Calculated properties

gaseous TePh2⁺, doublet, cation of: diphenyltellurium; ωB97X-D3(BJ); Te(center)–C(ligand) distance: 2.050 Å; angle between two Te–C bonds: 101 °